Relaxed structures from a DFT study of the aqueous cleavage of the Si-Si bond of SiF3-SiH3 (a cluster model of silicon) by water; 3 further explicit waters

They can include metastable forms and fragments. Learned potentials proposed many of the starting structures.

The products' complex (3 F, 11 H, 4 O and 2 Si atoms, singlet), relaxed in B3LYP-D4 in a continuum of water:
20
pbc="F F F"
F -1.887 -0.997 1.563
Si -0.247 -1.338 1.551
F -0.244 -1.512 3.175
F 1.432 -1.505 1.514
Si -0.189 -0.16 -2.524
O 2.2 1.374 0.353
O -0.499 -2.657 0.584
O -0.007 0.259 0.928
O -1.849 1.962 0.513
H -1.486 -0.518 -1.902
H -0.263 -0.396 -3.987
H 0.104 1.272 -2.272
H 0.916 0.667 0.721
H 2.615 0.951 -0.417
H 0.891 -0.996 -1.946
H -0.772 0.931 0.765
H -2.425 1.68 -0.216
H 0.307 -3.125 0.322
H 2.861 1.309 1.062
H -1.459 2.8 0.213
